Computed values

| Crystal | Space group | Case | Theory | Result |
|---|---|---|---|---|
| Y5Al2Te2 | Cmce | - | DFT (r2SCAN) | magnetic moment 0.33 Bohr magnetons per atom |
| Cd3ZnSe4 | P-43m | - | TASK | calculated smallest vertical gap minus fundamental gap at the TASK level 0.00 eV |
| VTe5 | Cmcm | - | r2SCAN+rVV10 | mean atomic volume 31.6 Å³ per atom |
| YCo4B | P6/mmm | (11-21) surface | DFT (r2SCAN) | surface energy γ 2.20 J/m² |